Simulation summary

Q: What does DFT (PBEsol) give for LiTaAl₂ (space group P4/mmm)?
A: The bulk modulus K is 93 GPa.